Simulation summary

When an oxygen dopant on a nitrogen site in In$_2$NAs (R3m) ((0001) biaxial strain ε$_∥$ = -2% (ordered-cell indexing), 1 of 7 sublattice sites) is calculated with DFT (PBEsol), the substitution energy is -2.15 eV.
When a neutral hydrogen interstitial in Si$_3$C (P3m1) (36-atom supercell) is calculated with GFN1-xTB (tight binding), the density of states within about 0.4 eV of the Fermi level is 0.147 states/eV per atom.
As measured, bulk CdS (sphalerite, F-43m) has a band gap of 2.42 eV (298 K). When a (1 1 0)-oriented surface of zincblende CdS (4.2 Å thin film) is calculated with PW91, the computed band gap is 2.25 eV.
When the (11-20) surface of Cd2NF (R-3m) (6.9 Å film) is calculated with DFT (PBEsol), the mean distance to the nearest neighbour is 2.246 Å, the distance between the film's outermost nuclei is 5.067 Å and the shortest distance between two atoms is 2.157 Å.
When a 2D slab of PbSiAsSb (R3m) (layer count 2) is calculated with rev-vdW-DF2, the mean distance to the nearest neighbour is 2.533 Å, the height between the outermost atoms is 14.11 Å and the mean spacing of the layers is 9.164 Å.
When an arsenic dopant on a sulfur site (site 2 of 3) in NbWS$_3$Te (P3m1) (on 1 of 12 sublattice sites) is calculated with DFT (PBE) (remark: doubtful), the density of states within about 0.4 eV of the Fermi level is 0.497 states/eV per atom.
When a (1 1 0)-oriented surface of thortveitite-type Mg$_2$As$_2$O$_7$ (C2/m) (15.3 Å thin film) is calculated with r²SCAN+rVV10 (remark: doubtful: it includes the strain energy of another functional's geometry), the surface energy is 0.77 J/m2.
Experiment gives the (110) surface of Nb (Im-3m) a work function of 4.33 eV ((110) face, photoelectric). When a (1 1 0)-oriented surface of bcc Nb (4.7 Å thin film) is calculated with DFT (PBEsol), the work function is 4.53 eV.
We ran r²SCAN+D3(BJ) on the (001) surface of Al2Cu (Immm) (4.1 Å film) and found that its work function is 4.46 eV.
We ran DFT-LDA on a neutral missing germanium atom (site 3 of 4) in GeSi$_2$ (P3m1) (48-atom supercell) and found that its mean outward shift of the defect site's first shell of neighbours is -0.350 Å and its largest shift of a host atom is 0.594 Å.
When ordered ScIn$_{0.5}$Al$_{0.5}$O$_3$ (Cm) is calculated with WC, the computed band gap is 3.27 eV.
When a (0 0 1)-oriented surface of ordered NiGe$_{0.5}$Si$_{0.5}$ (P2$_1$) (4.6 Å thin film) is calculated with DFT (PBEsol), the mean distance to the nearest neighbour is 2.331 Å, the distance between the film's outermost nuclei is 3.210 Å and the shortest distance between two atoms is 2.272 Å.